reaction Ru(CH2CHCH2)(CH2CHCH)(cod)* → Ru(CH2CHCH2)(cod)* + CH2CHCH* on Ru(0001), cod: 1,5-cyclooctadiene by optB88-vdW//rev-vdW-DF2 (remark: this method puts whole depositions too far uphill) → reaction energy (each species adsorbed separately) -0.05 eV
the reaction MoCp(CO)(NO)* → MoCp(NO)* + CO* on Mo(321) by r²SCAN+rVV10//rev-vdW-DF2 (remark: this method puts whole depositions too far uphill) → reaction energy (each species adsorbed separately) 0.09 eV